Simulation summary

## Al2PAs (P3m1), (11-20) slab, 7.9 Å film
r²SCAN+D3(BJ) results
ionization energy: 5.95 eV

## gamma-germanium(IV) nitride (Fd-3m), Sc atom occupying a Ge lattice site (6-fold site), 1 in 12
PBEsol results
lattice constant a: 8.304 Å
mean distance from the doped site to its 6 nearest neighbours: 2.119 Å
change in volume per atom: 2.053 %

## LuAl3 (P6_3/mmc), Zn atom occupying an Al lattice site, 1 in 18
rev-vdW-DF2 results
density of states within about 0.4 eV of the Fermi level: 0.366 states/eV per atom

## Si5C (C2/m), neutral vacant Si site (site 3 of 5), 24-atom cell, C-rich
PBEsol results
remark: doubtful: it includes the strain energy of another functional's geometry
defect formation energy: 2.83 eV

## HgBa2CuO4 (P4/mmm), Ag atom occupying a Hg lattice site, 1 in 4
MACE-MPA-0 (machine-learned potential) results
substitution energy: 0.57 eV

## alpha-quartz SiO2 (P3121), (0001) surface, 9.1 Å film
MACE-MPA-0 (machine-learned potential) results
surface energy: 2.20 J/m2
expt.: SiO2 (quartz, P3121): mean surface energy = 0.78 J/m² (powder)

## MoNiSi (F-43m), Cu atom occupying a Ni lattice site, 1 in 8
rSCAN results
remark: doubtful: it includes the strain energy of another functional's geometry
substitution energy: 1.53 eV

## half-Heusler TaFeSb (F-43m), (110) slab, 6.2 Å film
r²SCAN results
surface energy: 2.23 J/m2

## Rb2MnS2 (Ibam), Au atom occupying a Mn lattice site, 1 in 6
r²SCAN results
remark: not the ground state
computed widest gap near the Fermi level: 1.864 eV
computed gap between filled and empty levels: 0.000 eV

## α-SnS (Pnma), (010) surface, 4.0 Å film
HSE06 results
electron affinity: 3.63 eV
expt.: SnS (Pnma): electron affinity = 3.65 eV (single crystal, 300 K, XPS and IPES)

## ZrTiSi4 (Pmmn), (010) surface, 5.4 Å film
PBE+rVV10L results
density of states within about 0.2 eV of the Fermi level: 0.494 states/eV per atom

## zinc-blende tin carbide (F-43m), (110) slab, 7.2 Å film, hydrogen-capped
HSE06@PBE results
ionization energy: 5.01 eV

## InGaN2 (Pmc2_1), (010) slab, 11.7 Å film
SevenNet-0 (machine-learned potential) results
surface energy: 1.21 J/m2

## MgB2TiO6 (R-3)
PBEsol results
shear modulus (Hill average): 89.29 GPa
Young's modulus (Hill average): 224.2 GPa
elastic constant C11: 350.5 GPa
elastic constant C12: 103.0 GPa

## Ga2TeSe (P63mc), sheet, 1 layer
PBE+D3(BJ) results
remark: doubtful
ionization energy: 5.44 eV

## wurtzite ZnO (P63mc), (10-10) surface, 8.4 Å film
HSE06@PBE results
electron affinity: 4.65 eV
expt.: electron affinity = 4.6 eV (single crystal, (10-10) face, sputtered and annealed, extrapolated to time zero after annealing, ARUPS)

## TaNbO5 (Pmm2), Hf atom occupying a Nb lattice site (site 1 of 2), 1 in 4
PBE results
lattice constant a: 3.869 Å
lattice constant b: 7.469 Å
lattice constant c: 6.284 Å
mean distance from the doped site to its 5 nearest neighbours: 2.073 Å
change in volume per atom: 1.482 %

## titania(B) (C2/m), (100) slab, 17.6 Å film
LDA results
remark: doubtful: it includes the strain energy of another functional's geometry
surface energy: 0.99 J/m2
expt.: TiO2 (rutile, P42/mnm): mean surface energy = 2.2 J/m² (calorimetry)

## VAsBr (P3m1)
r²SCAN results
density of states within about 0.2 eV of the Fermi level: 0.515 states/eV per atom
mean Fermi velocity: 1.572 10⁵ m/s
spin polarisation near the Fermi level: 64.03 %
largest spin moment on one atom: 1.135 μB

## As4S3Se3, neutral vacant Se site (site 3 of 3) in a sheet, 30-atom cell
r²SCAN+rVV10 results
remark: doubtful
electron affinity: 4.26 eV

## In2GaAs3 (I-4m2), (100) slab, 8.4 Å film
PW91 results
ionization energy: 4.89 eV

## FeB-type HfSi (Pnma), neutral Hf vacancy, 32-atom cell
optB88-vdW results
density of states within about 0.4 eV of the Fermi level: 0.367 states/eV per atom

## VNbO4 (Imm2), (100) surface, 6.0 Å film
PBE results
work function: 4.27 eV

## GeO2 (germania), (100)-oriented film, about 11 Å thick, with Se for the outermost O
PBE results
computed band gap: 0.00 eV

## Nb2AsN (Pc)
r²SCAN results
computed band gap: 0.00 eV

## LiAgH3 (R3c)
MACE-MPA-0 (machine-learned potential) results
energy of formation: 0.00 eV/atom

## HfTa2C3 (P-3m1), (10-10) slab, 11.1 Å film
PBE results
mean distance to the nearest neighbour: 2.126 Å
distance between the film's outermost nuclei: 9.872 Å
shortest distance between two atoms: 1.998 Å

## HfZrN2 (P-3m1), neutral N vacancy (next to 6 Zr), 36-atom cell, from the pure elements
PBE results
remark: doubtful: it includes the strain energy of another functional's geometry
defect formation energy: 3.17 eV

## TiCoCuAl (Pmm2), (110) slab, 6.5 Å film
r²SCAN results
surface energy: 1.62 J/m2

## Rh2Al9 (P21/c), (001) surface, 8.6 Å film
LDA results
work function: 4.34 eV

## HfWO5 (C2), neutral vacant O site (next to 2 W), 28-atom cell, from the pure elements
LDA results
remark: doubtful: it includes the strain energy of another functional's geometry
defect formation energy: 6.54 eV

## Gd2O2Se (gadolinium oxyselenide) (P-3m1), (10-11) slab, 12.0 Å film
r²SCAN results
net moment: 2.80 μB/atom